Computed values

formula  theory  remark  relative energy vs. the Cmmm polymorph [meV atom⁻¹]
rhombohedral AgSbTe₂  sX-LDA  doubtful: it includes the strain energy of another functional's geometry  -94.06
β-U₃O₈  PBEsol+U+SOC  doubtful: it includes the strain energy of another functional's geometry  -8.55